First-principles data

- Ru2CuPtO8 (Immm), -1.5% biaxial strain in the (100) plane, other dimensions held: PBEsol N(E) within ~0.4 eV of EF 0.619 states/eV per atom, E_strain 7.056 meV atom⁻¹, average of the two in-plane principal stresses (tension taken as positive) -7.614 GPa
- Fe6In5Pb (Immm): HISS N(E) within ~0.4 eV of EF 0.288 states/eV per atom, spin polarization near EF -11.56 %, maximum atom-resolved spin moment 2.919 μB
- HfZr2VN2 (Amm2): AM05 N(E) within ~0.4 eV of EF 0.586 states/eV per atom
- In5AlN3P3 (P3m1), +5.4% shear strain between [0001] and [1-100]: PBEsol N(E) within ~0.4 eV of EF 0.068 states/eV per atom, E_strain 5.134 meV atom⁻¹, shear component of the stress tensor 1.579 GPa
- W2Ta2Si7Ge (I4mm): AM05 N(E) within ~0.4 eV of EF 0.226 states/eV per atom
- WTiMo2Te8 (Pmm2), at 1 GPa: HSE03+SOC N(E) within ~0.4 eV of EF 0.340 states/eV per atom
- Ni2MnCu (C2/c): AM05 (remark: not the ground state) N(E) within ~0.4 eV of EF 1.032 states/eV per atom, spin polarization near EF -17.15 %, maximum atom-resolved spin moment 3.253 μB
- Co3NiSi8 (Pm-3m), +1.5% biaxial strain in the (110) plane: optB88-vdW N(E) within ~0.4 eV of EF 0.324 states/eV per atom, E_strain 5.408 meV atom⁻¹, average of the two in-plane principal stresses (tension taken as positive) 4.247 GPa
- TaV4 (I4/m): r2SCAN N(E) within ~0.4 eV of EF 1.516 states/eV per atom, highest zone-center phonon frequency of the computed cell 222.3 cm⁻¹
- MgMo2O4 (Fd-3m): WC N(E) within ~0.4 eV of EF 0.481 states/eV per atom
- Ca2RhAgN (P4/mmm): LDA N(E) within ~0.4 eV of EF 0.391 states/eV per atom
- Zn3Pt6CoNi2 (C2/m), on the lattice of Mg3Pt6CoNi2: HSE03 N(E) within ~0.4 eV of EF 0.284 states/eV per atom, spin polarization near EF -19.31 %, maximum atom-resolved spin moment 2.602 μB
- YCo4Sn (Cmmm): HSEsol N(E) within ~0.4 eV of EF 0.371 states/eV per atom, spin polarization near EF -17.84 %, highest zone-center phonon frequency of the computed cell 302.1 cm⁻¹, maximum atom-resolved spin moment 2.080 μB
- BaAgGa3 (Fmm2): r²SCAN+D4 N(E) within ~0.4 eV of EF 0.400 states/eV per atom
- Mn3GaN (manganese gallium nitride) (P4/mmm): PBEsol (remark: not the ground state) N(E) within ~0.4 eV of EF 0.928 states/eV per atom, maximum atom-resolved spin moment 1.532 μB; vs measured: Mn3GaN (cubic, Pm-3m): ordered moment = 2.34 μB (for Mn, 4.2 K)
- ZrNb5N6 (P-6m2): r²SCAN+SOC N(E) within ~0.4 eV of EF 0.237 states/eV per atom
- L12 Ni3Sn (Pm-3m): vdW-DF2 N(E) within ~0.4 eV of EF 1.042 states/eV per atom
- Ga3N2As (P3m1), +2% biaxial strain in the (10-10) plane: r²SCAN+rVV10+SOC N(E) within ~0.4 eV of EF 0.097 states/eV per atom, average of the two in-plane principal stresses (tension taken as positive) 4.638 GPa
- Pt4SO3 (I-42m): rSCAN N(E) within ~0.4 eV of EF 0.169 states/eV per atom
- Zr2CN (P3m1): optB88-vdW N(E) within ~0.4 eV of EF 0.254 states/eV per atom
- Ta5MoCN5 (P3m1): rev-vdW-DF2 N(E) within ~0.4 eV of EF 0.247 states/eV per atom
- BaHfSbP (Cm): optPBE-vdW N(E) within ~0.4 eV of EF 0.287 states/eV per atom, mixing enthalpy with respect to R-3m BaHfP2 and R-3m BaHfSb2 34.70 meV atom⁻¹
- NbWMo2Si8 (P4/mmm): HISS N(E) within ~0.4 eV of EF 0.140 states/eV per atom
- Ga7AlN5As3 (P3m1): HSEsol N(E) within ~0.4 eV of EF 0.054 states/eV per atom